Calculated properties

1. tetragonal Hf<sub>2</sub>Hg (space group I4/mmm, No. 139): r²SCAN+rVV10 mass density 14.53 g/cc, energy above the convex hull of competing phases -37 meV atom⁻¹, cohesion energy 4.90 eV/atom, DOS at the Fermi level 0.70 per eV per atom
2. Mn5Ge (space group Cmmm), double counting: fixed, kelvin: 600: r²SCAN+DMFT at 600 K with a fixed double counting magnetic-ion character at the poorer band edge in DMFT, set to 0 if gapless or if a wide band determines the gap 0.00 %